First-principles data

| crystal | symmetry | system | theory | remark | result |
|---|---|---|---|---|---|
| Ag5Zr | C2/m, No. 12 | - | HSE06 | - | density of electronic states g(E) within roughly 0.2 eV on either side of the Fermi level 0.415 states/eV per atom |
| CdP2Si | I-42d, No. 122 | Cd-site Ti, 1 out of 10 | PBEsol | - | total magnetization of the cell 2 μB; highest spin moment of any atom 1.133 μB |
| CaNiIn4 | Cmcm | (110) surface, 8.5 Å film | HSE06 | - | workfunction 3.65 eV |
| In2ZnZr3 | P4/mmm, No. 123 | neutral missing Zn atom, 24-atom supercell | HSE12s | - | density of electronic states g(E) within roughly 0.4 eV on either side of the Fermi level 0.605 states/eV per atom |
| ZrTi2Sn2Se10 | C2/m | - | LDA | doubtful: it includes the strain energy of another functional's geometry | formation enthalpy -0.82 eV atom⁻¹ |
| hexagonal InGaO3 | P63/mmc | Re substituting for In, 1 in 8 | PBEsol | doubtful: the moment doesn't fit the electron count, so bands are partly filled on this k-mesh | total magnetization of the cell 2.769 μB; highest spin moment of any atom 1.565 μB |
| NbO4Ru(110) surface | I41md, No. 109 | 9.6 Å thick film | r2SCAN | - | specific surface energy 1.37 J/m² |
| Ni12Sb3Zn | P4/mmm, No. 123 | - | HSEsol | - | density of electronic states g(E) within roughly 0.4 eV on either side of the Fermi level 0.367 states/eV per atom; G_VRH 90.88 GPa; Young's modulus (Voigt–Reuss–Hill average) 237.7 GPa; elastic modulus C11 315.5 GPa; elastic modulus C12 143.8 GPa; elastic modulus C13 162.2 GPa |